Simulation summary

We ran r2SCAN+rVV10 on LuAg3Br6 (space group C2/c) and found that its formation energy per atom is -1.1 eV/atom. We ran r2SCAN meta-GGA on MoMnGe (space group Pnma, no. 62) and found that its formation energy per atom is -0.1 eV/atom. When Pd₃InSi₄ (space group P2₁/m, no. 11) is calculated with r2SCAN meta-GGA, the formation energy per atom is -0.3 eV/atom. When Ag₂Nb₂S₅ (space group Pnma, no. 62) is calculated with r2SCAN+rVV10, the formation energy per atom is -0.9 eV/atom. We ran r2SCAN meta-GGA on Ag₂ScRuO₅ (space group P1, no. 1) and found that its formation energy per atom is -1.5 eV/atom. We ran r2SCAN meta-GGA on CoSn₂Si₂ (space group P1, no. 1) and found that its formation energy per atom is -0.2 eV/atom. We ran r2SCAN meta-GGA on La₂Sc₃Ni₅ (space group P2₁/m, no. 11) (spin polarisation off) and found that its formation energy per atom is -0.4 eV/atom. When 1T-iron ditelluride (space group P3̄m1, no. 164) is calculated with r2SCAN+rVV10, the formation energy per atom is 0.0 eV/atom. As measured, FeTe2 (Pnnm) has a formation enthalpy of -17.2 kcal/mol (298 K). We ran r2SCAN+rVV10 on InSi₂Sb (space group I4̄2d, no. 122) and found that its formation energy per atom is 0.2 eV/atom. We ran r2SCAN meta-GGA on Zn₃InGaN₄ (space group Cmc2₁, no. 36) and found that its formation energy per atom is -0.1 eV/atom. When TiGeO₂ (space group P2/m, no. 10) is calculated with r2SCAN+U, the formation energy per atom is -2.3 eV/atom. We ran GGA-PBEsol on YFe₂SiC (space group Cmcm, no. 63) and found that its formation energy per atom is -0.6 eV/atom.